r2SCAN+SOC predicts that Mg6Te5Se (space group C2/m, #12) has a calculated smallest direct gap of 1.062 eV.
MVS predicts that IrMnHf (space group Imma, #74) has a density of states within about 0.2 eV of the Fermi level of 0.764 states/eV per atom and a largest spin moment on one atom of 3.167 μB.
HSE03+SOC gives Hf3Zr3CoSb2 (space group P-62m) a density of states within about 0.2 eV of the Fermi level of 0.556 states/eV per atom.
r²SCAN predicts that ScZr4TiSi4 (space group P4/m) has an elastic constant C33 of 210.1 GPa, an elastic constant C44 of 117.0 GPa, a Poisson's ratio (Hill average) of 0.222, a longitudinal speed of sound in a polycrystal of 6.998 km/s, a transverse speed of sound in a polycrystal of 4.183 km/s and an elastic Debye temperature of 523.6 K.
HSE predicts that L12 GaFe3 (+0.75% uniaxial strain along [111]) has a net magnetic moment of 2.0 μB/atom.
r²SCAN gives Al6N5P (space group R3) a calculated smallest direct gap of 3.252 eV.
GGA-PBEsol predicts that W3NP (space group I4/mcm, #140) has a formation energy of -0.1 eV/atom.
LAK predicts that CoMoSi (space group Pnma, #62) has a density of states within about 0.4 eV of the Fermi level of 0.741 states/eV per atom.